Computed values

compound  space group  system  method  remark  result
TiAl3  I4/mmm  dissolved Ge, rich limits set by the pure elements or spontaneous vacancies, ignoring other compounds  DFT-r2SCAN  this method missed its lab check; this route is in doubt  activation energy for Al-vacancy-mediated diffusion at equilibrium under Ti-rich conditions, referenced to the most stable site 2.93 eV; equilibrium E_a for Al-vacancy-assisted diffusion from the ground-state site, Al-rich 3.51 eV
tetragonal CuAl2 intermetallic  No. 140  Si dissolved, rich limits set by the pure elements or spontaneous vacancies, ignoring other compounds  RPBE on r2SCAN geometries  the same calculation in r2SCAN missed its lab check; this route is in doubt  activation energy for Al-vacancy-mediated diffusion at equilibrium under Cu-rich conditions, referenced to the most stable site 1.71 eV; equilibrium E_a for Al-vacancy-assisted diffusion from the ground-state site, Al-rich 2.09 eV
cubic Al3Sc intermetallic  No. 221  Rh dissolved, rich limits set by the pure elements or spontaneous vacancies, ignoring other compounds  DFT-r2SCAN  this method missed its lab check  equilibrium E_a for Al-vacancy-assisted diffusion from the ground-state site, Al-rich 3.27 eV; activation energy for Al-vacancy-mediated diffusion at equilibrium under Sc-rich conditions, referenced to the most stable site 2.61 eV